Calculated properties

chromium nitride(10-11) (P-6m2) (terminated by Cr over N) was studied in r²SCAN, where its electron work function equals 3.47 eV.
The (021) surface of Ir2Zn2B (Cmcm) (ending in Zn over Zn and Zn) was studied in r²SCAN, where its electron work function equals 4.24 eV.
The (100) surface of ScPt2Si (Cmcm) (ending in ScPt2Si over ScPt2Si) was studied in r²SCAN, where its electron work function equals 4.28 eV.
The (110) surface of LaSb2 (Cmce) (ending in LaSb2 over LaSb2) was studied in r2SCAN+rVV10, where its electron work function equals 3.59 eV.
Within r2SCAN+rVV10, the (20-1) surface of Sn4Se3S2 (C2/m) (ending in S over Sn) is found to have an electron work function of 4.94 eV.
Within r²SCAN, PtRu<sub>5</sub>(10-11) (P-62m) (terminated by Ru over Pt) is found to have an electron work function of 4.66 eV.
Within r²SCAN, the (0001) surface of Ni3N (P6322) (ending in N over 3 Ni) is found to have an electron work function of 5.57 eV.
Within r²SCAN, Al<sub>20</sub>Ti<sub>2</sub>La(110) (Fd-3m) (terminated by 1.5 Al (out of 5 Al) over a half-occupied layer of TiAl, 2 Al, 3.5 Al (out of 5 Al) and LaTiAl<sub>5</sub>) is found to have an electron work function of 4.33 eV.
In<sub>2</sub>Cu<sub>2</sub>PdNiZr<sub>2</sub>(001) (P-4m2) (terminated by a half-occupied layer of PdCu over ZrIn) was studied in r²SCAN, where its electron work function equals 4.29 eV.
Al<sub>4</sub>NiY(010) (Cmcm) (terminated by a half-occupied layer of Al over Al) was studied in r²SCAN, where its electron work function equals 4.09 eV.
Within r²SCAN, the (101) surface of SmPtSn (Pnma) (ending in Sm2Pt over Sn) is found to have an electron work function of 3.21 eV.
Within r2SCAN+rVV10, the (10-1) surface of La6PS5 (C2/m) (ending in La6PS5 over La6PS5) is found to have an electron work function of 2.16 eV.
Ga<sub>2</sub>CuZr(111) (P4/mmm) (terminated by Ga2CuZr over Ga2CuZr) was studied in r²SCAN, where its electron work function equals 4.05 eV.
Within r²SCAN, platinum pyrophosphate(11-1) (P2<sub>1</sub>/c) (terminated by O over O (out of 3 O), O, P, PO<sub>2</sub>, O, 2 O (out of 3 O) and O) is found to have an electron work function of 8.78 eV.
Within r²SCAN, the (001) surface of Y2PtS (Cmcm) (ending in Y2PtS over Y2PtS) is found to have an electron work function of 3.27 eV.
Within r²SCAN, Ga<sub>2</sub>AgSr<sub>5</sub>(001) (I4/mcm) (terminated by a half-occupied layer of Ag over 2 Sr) is found to have an electron work function of 2.74 eV.
AuCaSi(101) (Imm2) (terminated by Ca over 2 Au) was studied in r²SCAN, where its electron work function equals 2.45 eV.
The (100) surface of Ni4Au2Si7 (C2/m) (ending in Au over Si) was studied in r²SCAN, where its electron work function equals 4.87 eV.
Within r²SCAN, half-Heusler PtYbSb(111) (terminated by Yb over Pt) is found to have an electron work function of 2.31 eV.
Within r²SCAN, HfSe(10-11) (P-6m2) (terminated by Se over Hf) is found to have an electron work function of 3.56 eV.
Within r²SCAN, AgYSb<sub>2</sub>(102) (P4/nmm) (terminated by AgSb over Y) is found to have an electron work function of 4.16 eV.
Within r²SCAN, Heusler InAu<sub>2</sub>Y(100) (Fm-3m) (terminated by 2 Au over YIn) is found to have an electron work function of 4.58 eV.
Within r²SCAN, Au<sub>4</sub>La<sub>3</sub>Ge<sub>4</sub>(100) (Immm) (terminated by Au4La3Ge4 over Au4La3Ge4) is found to have an electron work function of 3.80 eV.
Within r²SCAN, Sc<sub>4</sub>S<sub>3</sub>(110) (Cmmm) (terminated by S over 2 Sc) is found to have an electron work function of 4.73 eV.